Within HSE06, Cd substituting for Zn (site 1 of 3) in Hg2Zn5Te7 (I-4m2) (1 in 10) is found to have a computed widest gap in the density of states around E_F of 1.141 eV and a computed energy gap between occupied and unoccupied states of 1.141 eV.